{"compound": "LiScO2", "space_group": "I4_1/amd, #141", "method": "derived from r2SCAN and from AFQMC on cohesion (with the RPA's size correction)", "volumetric cohesive energy E_coh/V from auxiliary-field QMC [eV/Å³]": 0.595}